monoclinic SiAsN3 (P21) by HSE06 -> lattice thermal conductivity in its best direction at 300 K by the Boltzmann equation in HSE06 71.59 W/(m K), rise in the lattice thermal conductivity in HSE06 at 300 K with one isotope of each element 0.2 %
orthorhombic InCdAsS (Pmn21), temperature: 300 by HSE06 -> lattice thermal conductivity in its best direction at 300 K by the Boltzmann equation in HSE06 13.79 W/(m K), mean lattice thermal conductivity with one isotope of each element at 300 K by the Boltzmann equation in HSE06 12.78 W/(m K), share of the heat-carrying phonons' scattering that is by four-phonon collisions at 300 K by the Boltzmann equation in HSE06 20.2 %, free path beyond which half of the heat is carried at 300 K by the Boltzmann equation in HSE06 268.3 nm, lattice thermal conductivity along a at 300 K by the Boltzmann equation in HSE06 13.79 W/(m K), lattice thermal conductivity along b at 300 K by the Boltzmann equation in HSE06 11.37 W/(m K)
Ca2ZnAsN (P21/m) by HSE06 -> lattice thermal conductivity in its best direction at 300 K by the Boltzmann equation in HSE06 4.81 W/(m K), share of the lattice thermal conductivity in HSE06 at 300 K that is left in grains of 50 nm 55.6 %
rhombohedral TmCuO2 (thulium copper oxide) (R-3m) by HSE06 -> lattice thermal conductivity in its best direction at 300 K by the Boltzmann equation in HSE06 33.96 W/(m K)